Computed values

HSE gives C₁₁H₁₂Cl₂N₂OS₂ (P-1, #2) a calculated band-gap energy of 3.96 eV.

r2SCAN+rVV10 gives K3NdP2S8 (P21/c) (remark: 4f levels left out) a bandgap pressure coefficient α_P of -94.7 meV/GPa, a calculated bandgap volume deformation potential α_V of 1.82 eV, a calculated direct-gap volume deformation potential a_V of 1.82 eV and a modulus of hydrostatic compression of 19.2 GPa.